DFT results

InGa4PAs4 in R3m; PET-MAD-S 1.6 (machine-learned potential); average volume per atom 23 Å³ per atom
Ti2Ni4CdGa in P4/mmm, cell parameters taken from Ti2Ni4InGa; AM05; DOS within ~0.2 eV of E_F 1.144 states/eV per atom